Simulation summary

HfSn$_{3}$S$_{8}$ (P3m1) by HSEsol → computed band gap 1.9 eV
ordered Ta$_{2.5}$Nb$_{2.5}$Mn (Pmmm) by DFT-LDA → computed band gap 0.0 eV